DFT results

ordered GeTe₀.₂₅Se₀.₇₅ (R3m), n-type carriers; r²SCAN + spin-orbit coupling (remark: The undoped crystal's own electrons and holes change the coefficient by 10 μV/K or more up to 10¹⁸ per cm³ at 300 K, up to 10¹⁹ at 600 K and up to 10²⁰ at 900 K, and the second set's often at heavier doping and lower temperature too. Those values hang on the gap, and on giving electrons and holes the same relaxation time. r2SCAN usually makes a gap too narrow. HSE06 gives these bands a gap of 0.21 eV); S (600 K, doping 1e+18 cm⁻³): -30 μV K⁻¹; S (600 K, doping 1e+19 cm⁻³): -141 μV K⁻¹; S (600 K, doping 1e+20 cm⁻³): -132 μV K⁻¹; S (600 K, doping 1e+21 cm⁻³): -66 μV K⁻¹
Mg3(BO3)(OH)3 (P63/m), electrons; HSE06 + spin-orbit coupling; S (600 K, doping 1e+18 cm⁻³): -552 μV K⁻¹; S (600 K, doping 1e+19 cm⁻³): -355 μV K⁻¹; S (600 K, doping 1e+20 cm⁻³): -171 μV K⁻¹; S (600 K, doping 1e+21 cm⁻³): -43 μV K⁻¹